With r2SCAN + spin-orbit coupling, we obtain for BrMoO₄Sc (space group No. 12) a spin splitting of the valence band of 0.00 meV, a valence-band spin-splitting strength αv of 0.00 eV Å, a spin splitting of the conduction band of 0.00 meV and a linear spin-splitting coefficient of the conduction band of 0.00 eV Å.
With r2SCAN + spin-orbit coupling, we obtain for BaMgS₂ (space group No. 62) a spin splitting of the valence band of 0.00 meV, a valence-band spin-splitting strength αv of 0.00 eV Å, a spin splitting of the conduction band of 0.00 meV and a linear spin-splitting coefficient of the conduction band of 0.00 eV Å.
With r2SCAN + spin-orbit coupling, we obtain for GeInS₄Y (space group No. 4) a spin splitting of the valence band of 3 meV and a spin splitting of the conduction band of 5 meV.
With r2SCAN + spin-orbit coupling, we obtain for CuLuO₈W₂ (space group No. 13) a spin splitting of the valence band of 0.00 meV, a valence-band spin-splitting strength αv of 0.00 eV Å, a spin splitting of the conduction band of 0.00 meV and a linear spin-splitting coefficient of the conduction band of 0.00 eV Å.